## film of GdSi on Si(001), with Pt segregated at the interface
r²SCAN with HSE06 band edges results
remark: this method failed its lab check; 4f levels left out
n-type Schottky barrier height: 0.40 eV
p-type Schottky barrier height: 0.72 eV

## tetragonal MoSi$_2$(001)/orthorhombic Te$_2$SO$_7$(010) Schottky contact
r²SCAN+rVV10 with HSE06 band edges results
remark: this method failed a lab check: a barrier's change between two metals on one substrate
n-type Schottky barrier height: 0.40 eV
p-type Schottky barrier height: 4.42 eV